Relaxed structures from a DFT study of interstitial Li at the Ga core of the 90° Shockley partial in GaAs (F-43m)

They can include metastable forms and reference structures, such as a clean host or a free molecule. Learned potentials proposed many of the starting structures, and made any amorphous part.

The defect in the dipole's cell (As288Ga288Li, charge +1), relaxed in r2SCAN:
577
Lattice="19.6274 -19.6999 0.0151 21.968 19.6999 -0.0305 0 0 16.0337" pbc="T T T"
As 20.424 -16.823 0.011
As 15.678 -13.529 0.011
As 22.618 -13.534 0.007
Ga 17.999 -12.707 0.012
As 10.981 -10.251 0.022
As 17.969 -10.248 0.008
Ga 20.288 -9.432 0.005
As 20.325 -6.974 0.005
As 27.201 -6.991 -0.002
Ga 22.642 -6.151 0.001
Ga 29.505 -6.203 0.018
Ga 8.596 -6.121 0.018
Ga 15.706 -6.143 0
As 8.504 -3.66 0.019
As 22.766 -3.691 -0.001
As 29.562 -3.745 0.012
Ga 3.806 -2.868 0.015
Ga 18.199 -2.868 -0.001
As 18.545 -0.423 -0.002
Ga 1.096 0.419 0.024
Ga 7.861 0.405 0.028
As 35.443 2.827 0.004
As 21.148 2.873 -0.006
Ga 23.478 3.71 -0.007
Ga 37.754 3.713 -0.011
Ga 16.667 3.764 -0.005
As 30.602 6.106 0.031
As 16.717 6.194 0.003
As 23.585 6.165 -0.003
Ga 19.012 6.996 -0.003
Ga 25.914 6.977 0.002
Ga 32.939 6.959 0
As 12.133 9.408 -0.015
As 19.025 9.44 0.002
As 25.948 9.438 -0.001
Ga 14.429 10.203 0.024
Ga 21.322 10.266 -0.006
Ga 28.274 10.26 0.011
As 21.28 12.721 -0.01
As 28.247 12.726 -0.005
Ga 16.686 13.462 -0.01
Ga 23.582 13.543 -0.012
As 23.47 15.999 -0.021
Ga 18.846 16.798 -0.02
As 3.441 -0.416 0.081
Ga 30.587 3.621 0.085
As 14.403 12.641 0.067
Ga 31.871 -3.018 0.215
Ga 14.049 0.628 0.215
As 32.428 -0.628 0.725
Ga 11.818 0.606 1.171
As 34.722 -0.618 1.742
Ga 12.181 -6.058 1.944
As 12.245 -3.573 1.854
As 28.792 -0.476 1.948
Ga 24.333 0.428 1.931
As 10.973 2.92 1.877
Ga 8.699 7.013 1.94
As 16.978 -16.815 2.012
Ga 19.281 -15.981 2.017
As 19.167 -13.53 2.013
As 26.042 -13.503 1.99
Ga 14.471 -12.743 2.017
Ga 21.471 -12.71 2.01
As 14.467 -10.26 2.009
As 21.438 -10.257 2.007
As 28.305 -10.258 1.987
Ga 30.615 -9.51 1.999
Ga 9.817 -9.391 2.031
Ga 16.801 -9.433 2.014
Ga 23.739 -9.431 2.006
As 30.605 -7.084 2.007
As 16.842 -6.965 2.018
As 23.769 -6.98 2.004
As 9.829 -6.898 2.018
Ga 19.18 -6.152 2.011
Ga 26.074 -6.175 2
As 5.021 -3.668 2.028
As 19.31 -3.692 2.015
As 26.167 -3.718 1.997
Ga 35.104 -3.037 2.008
Ga 21.648 -2.857 2
Ga 28.471 -2.933 2.012
Ga 14.692 -2.82 1.976
As 21.979 -0.409 1.983
Ga 17.528 0.416 2.035
Ga 39.266 0.433 1.973
As 4.224 2.886 2.001
As 17.726 2.872 2.002
As 24.641 2.874 1.986
Ga 34.154 3.575 2.009
Ga 20.03 3.703 2.003
Ga 27.012 3.671 1.997
Ga 6.476 3.761 1.961
Ga 13.233 3.812 1.973
As 27.09 6.14 2
As 34.101 6.076 1.995
As 13.265 6.23 1.997
As 20.132 6.157 2.002
Ga 29.437 6.944 2.041
Ga 15.574 6.98 2.008
Ga 22.44 6.99 2.002
As 15.579 9.416 2.024
As 22.474 9.447 2.001
As 29.463 9.432 2.015
Ga 17.87 10.238 2.007
Ga 24.788 10.272 2.001
As 17.83 12.685 2.006
As 24.761 12.734 1.996
Ga 20.114 13.522 1.996
Ga 27.079 13.567 2.002
As 20.002 15.976 1.984
Ga 22.281 16.816 1.981
As 21.952 19.273 1.987
Ga 32.89 -6.305 2.114
Ga 7.342 -2.805 2.066
As 15.238 -0.409 2.067
Ga 4.616 0.446 2.068
As 31.708 2.772 2.138
As 32.853 -3.874 2.239
As 7.013 -0.34 2.224
Li 9.55 0.678 2.396
Ga 31.035 0.397 2.454
As 11.751 -0.365 3.607
Ga 11.19 -2.765 3.914
As 38.071 -0.43 3.915
Ga 27.648 0.406 3.902
Ga 35.688 0.415 3.879
Ga 9.858 3.814 3.937
As 9.843 6.239 3.937
As 20.433 -16.822 4.02
Ga 22.719 -15.985 4.027
As 15.675 -13.541 4.016
As 22.613 -13.538 4.016
Ga 17.997 -12.716 4.015
Ga 24.903 -12.717 4.009
As 10.982 -10.261 4.027
As 17.971 -10.258 4.013
As 24.864 -10.273 4.007
Ga 27.159 -9.478 3.997
Ga 13.305 -9.389 4.006
Ga 20.289 -9.439 4.011
As 20.328 -6.982 4.009
As 27.158 -7.045 4.004
As 13.326 -6.899 3.984
Ga 29.467 -6.336 4.01
Ga 22.641 -6.153 4.006
Ga 15.684 -6.111 4.019
Ga 8.672 -6.011 4.029
As 29.46 -3.92 4
As 36.234 -3.77 4.031
As 22.763 -3.698 4.002
As 15.783 -3.644 4.029
As 8.698 -3.497 4.032
Ga 3.781 -2.881 4.022
Ga 25.077 -2.875 3.997
Ga 18.168 -2.849 4.016
As 3.438 -0.423 4.022
As 25.35 -0.422 3.972
Ga 1.117 0.424 3.997
Ga 14.062 0.415 4.034
Ga 20.885 0.423 4.022
As 28.151 2.829 4.024
As 14.293 2.877 3.962
As 21.161 2.874 4.003
As 35.414 2.858 3.996
As 7.562 3.012 4
Ga 16.594 3.69 4
Ga 23.492 3.705 3.995
Ga 37.751 3.701 3.979
As 16.683 6.141 4.01
As 23.598 6.166 4
Ga 32.94 6.945 4.009
Ga 12.139 7.015 4.002
Ga 18.984 6.963 4.004
Ga 25.928 6.988 4.002
As 12.128 9.441 4.007
As 19.011 9.414 4.006
As 25.97 9.458 4.001
Ga 14.438 10.192 4.037
Ga 21.309 10.251 4.005
Ga 28.301 10.299 4.011
As 21.27 12.706 4
As 28.305 12.784 4.001
Ga 16.687 13.48 4.018
Ga 23.571 13.531 3.997
As 23.452 15.986 3.988
Ga 18.848 16.817 3.981
As 18.537 -0.407 4.078
Ga 30.571 3.612 4.133
As 30.597 6.099 4.073
As 14.421 12.62 4.078
Ga 31.669 -3.045 4.243
Ga 7.963 0.622 4.428
As 31.155 -0.64 4.771
Ga 10.304 0.595 5.34
As 28.852 -0.624 5.761
As 34.775 -0.481 5.928
Ga 39.244 0.421 5.929
As 10.939 2.918 5.905
As 16.955 -16.824 6.017
Ga 19.266 -15.994 6.023
As 19.158 -13.539 6.023
As 26.039 -13.494 6.029
Ga 14.507 -12.7 6.02
Ga 21.464 -12.719 6.023
As 21.429 -10.265 6.018
As 28.308 -10.26 6
As 14.485 -10.233 6.007
Ga 30.61 -9.485 6.028
Ga 9.817 -9.396 6.031
Ga 16.816 -9.423 6.015
Ga 23.731 -9.442 6.01
As 30.603 -7.056 6.037
As 16.856 -6.963 6.009
As 23.755 -6.994 6.012
As 9.828 -6.903 6.031
Ga 19.19 -6.152 6.012
Ga 26.06 -6.204 6.01
Ga 12.175 -6.056 6.007
As 26.128 -3.758 6.01
As 4.993 -3.705 6.018
As 19.32 -3.697 6.008
As 12.23 -3.565 6.006
Ga 28.426 -3.028 5.985
Ga 21.656 -2.863 6.008
Ga 35.077 -2.945 6.018
Ga 7.306 -2.84 6.021
As 21.994 -0.417 6.017
Ga 24.312 0.439 5.997
As 4.226 2.886 6.017
As 17.699 2.865 6.01
As 24.624 2.884 6.008
Ga 13.233 3.716 5.975
Ga 20.018 3.689 6.003
Ga 26.979 3.7 6.001
Ga 34.234 3.691 6.038
Ga 6.486 3.772 6.037
As 20.124 6.147 6.008
As 13.256 6.162 5.99
As 27.079 6.16 6.014
As 34.154 6.154 6.012
Ga 8.706 7.004 5.965
Ga 15.556 6.958 6.017
Ga 22.436 6.976 6.004
Ga 29.422 6.973 6.049
As 15.574 9.399 6.037
As 22.468 9.434 6.006
As 29.457 9.45 6.023
Ga 17.868 10.219 6.011
Ga 24.783 10.255 6.005
As 17.838 12.665 6.01
As 24.748 12.714 6
Ga 20.115 13.528 6.002
Ga 27.063 13.539 5.999
As 20.003 15.986 5.989
Ga 22.284 16.825 5.991
As 21.97 19.285 5.967
Ga 32.898 -6.293 6.092
Ga 14.643 -2.783 6.052
Ga 4.433 0.427 6.067
Ga 17.327 0.421 6.065
As 32.866 -3.859 6.173
As 6.701 -0.434 6.173
As 14.925 -0.331 6.184
As 31.908 2.824 6.152
Ga 32.55 0.442 6.461
As 10.189 -0.396 7.639
Ga 10.815 -2.787 7.914
As 25.512 -0.422 7.937
Ga 27.903 0.418 7.897
Ga 35.928 0.391 7.883
Ga 9.871 3.774 7.929
As 20.425 -16.823 8.029
Ga 22.713 -15.99 8.033
As 15.678 -13.529 8.028
As 22.619 -13.535 8.026
Ga 17.999 -12.708 8.029
Ga 24.899 -12.674 8.022
As 10.981 -10.251 8.039
As 17.969 -10.248 8.025
As 24.877 -10.233 8.017
Ga 13.314 -9.415 8.015
Ga 20.288 -9.432 8.023
Ga 27.182 -9.438 8.005
As 20.325 -6.974 8.022
As 27.201 -6.991 8.015
As 13.355 -6.941 7.991
Ga 22.643 -6.152 8.018
Ga 29.505 -6.203 8.034
Ga 8.595 -6.124 8.038
Ga 15.704 -6.139 8.015
As 36.226 -3.796 8.005
As 8.504 -3.666 8.042
As 15.833 -3.682 8.008
As 22.767 -3.692 8.016
As 29.562 -3.745 8.028
Ga 3.803 -2.868 8.035
Ga 18.194 -2.867 8.014
Ga 25.086 -2.863 8.009
As 18.534 -0.423 8.011
As 38.223 -0.437 7.967
Ga 1.091 0.418 8.044
Ga 20.857 0.424 7.997
As 35.443 2.827 8.021
As 7.627 2.884 8.006
As 21.145 2.872 8.011
As 28.188 2.857 7.982
As 14.362 2.998 8.007
Ga 23.476 3.709 8.009
Ga 37.753 3.713 8.006
Ga 16.645 3.752 8.014
As 30.602 6.106 8.048
As 9.841 6.205 7.96
As 16.712 6.186 8.021
As 23.583 6.163 8.014
Ga 12.139 6.982 7.992
Ga 19.006 6.991 8.013
Ga 25.913 6.976 8.019
Ga 32.939 6.959 8.017
As 12.133 9.41 8.002
As 19.023 9.437 8.019
As 25.947 9.437 8.016
Ga 14.43 10.204 8.042
Ga 21.32 10.264 8.01
Ga 28.272 10.258 8.028
As 21.279 12.719 8.007
As 28.245 12.723 8.013
Ga 16.687 13.463 8.007
Ga 23.581 13.541 8.005
As 23.468 15.997 7.996
Ga 18.846 16.798 7.997
As 3.431 -0.417 8.106
Ga 7.91 0.409 8.108
Ga 30.587 3.621 8.102
As 14.403 12.642 8.084
Ga 31.872 -3.017 8.232
Ga 13.891 0.617 8.278
As 32.429 -0.627 8.742
Ga 11.648 0.61 9.314
As 34.722 -0.617 9.759
As 12.242 -3.568 9.87
Ga 24.333 0.427 9.946
As 10.971 2.929 9.91
As 16.978 -16.815 10.03
Ga 19.281 -15.982 10.034
As 19.167 -13.53 10.03
As 26.043 -13.503 10.007
Ga 14.47 -12.742 10.034
Ga 21.471 -12.711 10.028
As 14.466 -10.259 10.026
As 21.438 -10.257 10.024
As 28.306 -10.259 10.004
Ga 30.615 -9.509 10.017
Ga 9.817 -9.391 10.048
Ga 16.801 -9.432 10.03
Ga 23.739 -9.43 10.024
As 30.605 -7.082 10.024
As 16.842 -6.964 10.033
As 23.769 -6.979 10.022
As 9.83 -6.899 10.036
Ga 19.179 -6.152 10.027
Ga 26.074 -6.175 10.017
Ga 12.179 -6.052 9.961
As 5.021 -3.671 10.045
As 19.309 -3.692 10.03
As 26.168 -3.718 10.014
Ga 35.104 -3.037 10.025
Ga 21.647 -2.857 10.016
Ga 28.471 -2.933 10.029
Ga 14.687 -2.809 9.992
As 28.792 -0.476 9.965
As 21.979 -0.41 9.995
Ga 17.506 0.414 10.043
Ga 39.265 0.433 9.991
As 4.233 2.874 10.018
As 17.72 2.87 10.017
As 24.64 2.874 10.002
Ga 34.154 3.575 10.026
Ga 20.024 3.701 10.018
Ga 27.012 3.671 10.013
Ga 6.484 3.758 9.982
Ga 13.213 3.823 9.982
As 27.09 6.14 10.017
As 34.101 6.076 10.013
As 13.272 6.239 10.016
As 20.13 6.155 10.018
Ga 8.701 7.012 9.96
Ga 15.577 6.985 10.025
Ga 22.438 6.988 10.018
As 15.581 9.419 10.041
As 22.472 9.446 10.017
As 29.463 9.432 10.032
Ga 17.871 10.24 10.024
Ga 24.786 10.271 10.018
As 17.83 12.687 10.023
As 24.759 12.732 10.013
Ga 20.115 13.523 10.013
Ga 27.077 13.567 10.019
As 20.001 15.976 10.001
Ga 22.28 16.816 9.999
As 21.949 19.272 10.007
Ga 32.89 -6.304 10.131
Ga 7.34 -2.797 10.086
As 15.215 -0.4 10.066
Ga 4.638 0.428 10.087
Ga 29.437 6.944 10.058
As 7.023 -0.343 10.237
As 31.708 2.773 10.155
As 32.853 -3.873 10.256
Ga 31.035 0.397 10.471
As 11.754 -0.36 11.651
Ga 11.191 -2.75 11.93
As 38.071 -0.43 11.933
Ga 27.648 0.406 11.919
Ga 35.688 0.416 11.897
Ga 9.857 3.804 11.936
As 20.434 -16.822 12.036
Ga 22.723 -15.99 12.037
As 15.674 -13.541 12.032
As 22.615 -13.541 12.032
Ga 17.996 -12.716 12.032
Ga 24.904 -12.718 12.024
As 10.982 -10.261 12.045
As 17.97 -10.257 12.03
As 24.864 -10.274 12.024
Ga 27.159 -9.478 12.013
Ga 13.304 -9.386 12.023
Ga 20.289 -9.438 12.028
As 20.328 -6.982 12.026
As 27.158 -7.046 12.021
As 13.324 -6.896 12
Ga 29.467 -6.336 12.027
Ga 22.641 -6.153 12.023
Ga 15.683 -6.112 12.035
Ga 8.672 -6.007 12.045
As 29.46 -3.92 12.017
As 36.235 -3.769 12.048
As 22.762 -3.697 12.018
As 15.783 -3.646 12.04
As 8.7 -3.497 12.048
Ga 3.78 -2.879 12.037
Ga 18.167 -2.85 12.031
Ga 25.076 -2.875 12.014
As 3.437 -0.423 12.038
As 25.349 -0.422 11.988
Ga 1.119 0.423 12.014
Ga 14.055 0.403 12.045
Ga 20.887 0.423 12.033
As 28.151 2.829 12.041
As 14.29 2.872 11.967
As 21.161 2.874 12.017
As 35.413 2.858 12.014
As 7.573 3 12.008
Ga 16.587 3.687 12.014
Ga 23.492 3.705 12.01
Ga 37.75 3.701 11.996
As 16.684 6.14 12.026
As 9.847 6.233 11.956
As 23.598 6.166 12.016
Ga 32.94 6.945 12.026
Ga 12.137 7.018 12.016
Ga 18.984 6.963 12.021
Ga 25.928 6.989 12.018
As 12.129 9.443 12.025
As 19.012 9.414 12.023
As 25.97 9.458 12.018
Ga 21.309 10.251 12.021
Ga 28.301 10.3 12.027
As 21.27 12.706 12.017
As 28.305 12.785 12.017
Ga 16.687 13.481 12.035
Ga 23.571 13.531 12.014
As 23.452 15.986 12.005
Ga 18.848 16.818 11.998
As 18.541 -0.408 12.078
Ga 30.57 3.612 12.15
As 30.597 6.099 12.09
Ga 14.439 10.194 12.053
As 14.421 12.622 12.095
Ga 31.669 -3.045 12.26
Ga 8.059 0.612 12.311
As 31.154 -0.64 12.788
Ga 10.3 0.609 13.336
As 28.851 -0.623 13.778
As 34.775 -0.481 13.945
Ga 39.245 0.421 13.947
As 10.943 2.925 13.918
As 16.955 -16.823 14.034
Ga 19.266 -15.994 14.037
As 19.158 -13.539 14.039
As 26.041 -13.499 14.042
Ga 14.507 -12.7 14.036
Ga 21.464 -12.719 14.036
As 21.429 -10.265 14.034
As 28.308 -10.26 14.017
As 14.485 -10.233 14.023
Ga 30.609 -9.485 14.045
Ga 9.818 -9.394 14.048
Ga 16.816 -9.423 14.032
Ga 23.731 -9.443 14.027
As 16.856 -6.963 14.025
As 23.755 -6.994 14.029
As 9.829 -6.901 14.046
Ga 19.189 -6.152 14.029
Ga 26.06 -6.204 14.026
Ga 12.175 -6.053 14.025
As 26.128 -3.757 14.026
As 4.995 -3.704 14.033
As 19.32 -3.696 14.023
As 12.23 -3.561 14.022
Ga 28.426 -3.028 14.002
Ga 21.657 -2.862 14.024
Ga 35.077 -2.945 14.035
Ga 7.304 -2.83 14.03
As 21.993 -0.416 14.032
Ga 24.311 0.44 14.013
As 4.227 2.881 14.031
As 17.706 2.868 14.022
As 24.624 2.884 14.024
Ga 13.235 3.718 13.975
Ga 20.024 3.691 14.018
Ga 26.979 3.7 14.018
Ga 6.487 3.765 14.028
As 20.127 6.149 14.024
As 13.259 6.164 14.004
As 27.079 6.161 14.03
As 34.154 6.154 14.029
Ga 8.706 7.003 13.975
Ga 15.558 6.96 14.03
Ga 22.438 6.978 14.02
As 22.47 9.435 14.023
As 29.457 9.451 14.04
Ga 17.869 10.221 14.027
Ga 24.784 10.256 14.022
As 17.838 12.666 14.026
As 24.749 12.715 14.016
Ga 20.115 13.529 14.019
Ga 27.064 13.542 14.014
As 20.003 15.987 14.006
Ga 22.284 16.826 14.007
As 21.971 19.285 13.984
As 30.603 -7.056 14.055
Ga 32.898 -6.293 14.109
Ga 14.648 -2.796 14.068
As 6.732 -0.418 14.101
Ga 4.454 0.421 14.075
Ga 17.363 0.422 14.073
Ga 34.233 3.691 14.056
Ga 29.422 6.973 14.066
As 15.575 9.401 14.054
As 32.866 -3.859 14.19
As 14.977 -0.347 14.169
As 31.908 2.824 14.169
Ga 32.549 0.442 14.478
As 10.194 -0.384 15.669
Ga 10.819 -2.785 15.936
Ga 27.902 0.418 15.914
Ga 35.927 0.391 15.9
Ga 9.867 3.778 15.927
Ga 22.711 -15.988 16.04
Ga 24.9 -12.676 16.033
As 24.877 -10.235 16.033
Ga 13.314 -9.416 16.032
Ga 27.181 -9.437 16.02
As 13.356 -6.942 16.007
As 36.226 -3.796 16.022
As 15.838 -3.686 16.026
Ga 25.086 -2.863 16.026
As 25.51 -0.421 15.954
As 38.223 -0.437 15.983
Ga 20.865 0.425 16.016
As 7.62 2.888 16.016
As 28.187 2.858 15.999
As 14.379 3.022 16.014
As 9.839 6.207 15.975
Ga 12.138 6.979 16.004
